With r²SCAN on HSE06 geometries, we obtain for a complex of chlorine incorporated on the oxygen sublattice and a hydrogen interstitial (Cl_O–H_i) in monoclinic ZrO2 in P2_1/c, no. 14 (charge +1, spin 1/2, on the O site with 3 Zr at a mean 2.09 Å, about C1 symmetry, nucleus: Cl with 3 Zr at 2.44 to 2.64 Å and 4 O at 2.65 to 2.81 Å, part of the defect, 2.44 Å from the atom with the most spin) (remark: this charge is never the stable one; the isotropic part lacks core polarization; in a test radical the isotropic part was over 25% off the all-electron value) an isotropic ³⁵Cl hyperfine coupling a of -1.75 MHz and an axial ³⁵Cl hyperfine coupling b (A∥ = a + 2b) of 0.80 MHz.